First-principles data

HSE06 predicts that NiTa4Te4 (space group Pbam) has a largest sphere-integrated Ni moment magnitude of 0.49 μB and a largest sphere-integrated Ta moment magnitude of 0.15 μB.
HSE06 gives the rubidium potassium palladium phosphide RbK₃Pd₂P₂ (space group Pm) a largest sphere-integrated P moment magnitude of 0.17 μB and a largest sphere-integrated Pd moment magnitude of 0.15 μB.
HSE06 gives Fe2 O9 Se3 (space group P6₃/m) a largest sphere-integrated Fe moment magnitude of 4.00 μB.
HSE06 predicts that the potassium titanium chloride KTiCl₄ (space group C2/c) has a largest sphere-integrated Ti moment magnitude of 0.81 μB.
HSE06 gives the titanium telluride Ti₃Te₄ (space group P6₃/m) a largest sphere-integrated Ti moment magnitude of 1.05 μB.
HSE06 gives the silver chromium fluoride Ag₃CrF₆ (space group R3̄c) a largest sphere-integrated Cr moment magnitude of 2.44 μB.
HSE06 gives Ag2 F7 Si1 (space group C2/c) a largest sphere-integrated Ag moment magnitude of 0.34 μB.
HSE06 predicts that Fe2PdCl8 (space group C2/m) has a largest sphere-integrated Fe moment magnitude of 3.88 μB and a largest sphere-integrated Cl moment magnitude of 0.19 μB.
HSE06 gives Mg1 Ni1 O7 P2 (space group P2₁/c) a largest sphere-integrated Ni moment magnitude of 1.75 μB.
HSE06 gives the radium nickel fluoride Ra₂NiF₆ (space group I4/mmm) a largest sphere-integrated Ni moment magnitude of 1.73 μB.
HSE06 gives the rubidium thallium cobalt bromide Rb₃Tl₃CoBr₈ (space group R3̄m) a largest sphere-integrated Co moment magnitude of 2.72 μB.
HSE06 gives the lead osmium oxide Pb₄Os₆O₁₉ (space group I23) a largest sphere-integrated Os moment magnitude of 0.76 μB.